Computed values

With DD-PBE0 on HSE06 geometries, we obtain for the carbon–magnesium complex (C_i–Mg_Si) in 4H-carborundum (4H polytype, charge -1, spin 1/2, on the quasi-cubic site of Si, about Cs symmetry, nucleus: C with 4 Si at 1.86 to 1.90 Å, 3.03 Å from the atom with the most spin, mean of 2 alike) an isotropic ¹³C hyperfine coupling a of 11.4 MHz, an axial ¹³C hyperfine coupling b (A∥ = a + 2b) of 1.85 MHz and a net spin on the atom (in its Voronoi cell) of 0.017 electrons. With r2SCAN+rVV10, we obtain for non-polar orthorhombic (Pbcn) HfO2 with Mg on 3.12% of the cation sites and Mo on 3.12% of the cation sites (stress-free, one quasi-random Hf30MgMoO64 cell) an effective coordination number of O of 2.9 and a mean bond length of O of 2.068 Å.